| Compound | Space group | Method | Calculated minimum direct energy gap [eV] |
|---|---|---|---|
| ordered AlSb0.25P0.75 | Amm2 | r2SCAN0 | 1.988 |
| BePb3STe3 | R3m | DFT-r2SCAN | 1.224 |